DFT results

1. hexagonal HfSnTi (No. 189), 119Sn Mössbauer spectrum: DFT-r2SCAN average isomer shift relative to CaSnO3 or SnO2 1.65 mm/s